DFT results

LaSbO₄ (I4₁/a)
functional: MACE-MPA-0 (machine-learned potential)
remark: without LO-TO splitting
highest zone-center phonon: 696 cm⁻¹

Sc₂SiTe (R3̄m)
functional: PET-MAD-S 1.6 (machine-learned potential)
volume: 23.1 Å³ per atom

Sn₂PdLa₈, film, in (001) orientation,, ≈13-Å-thick layer with the outermost La substituted by Sc, indices in the ordered crystal's lattice basis
functional: r2SCAN meta-GGA
density of states within about 0.2 eV of the Fermi level: 0.979 states/eV per atom

ordered Cd₀.₂₅Zn₀.₇₅O (Pm), neutral Zn vacancy (V_Zn) (site 2 of 6), 32-atom supercell
functional: r2SCAN+D3(BJ)
remark: doubtful: the moment doesn't fit the electron count, so bands are partly filled on this k-mesh
net spin moment of the cell: 1.821 μB
largest spin moment on one atom: 0.395 μB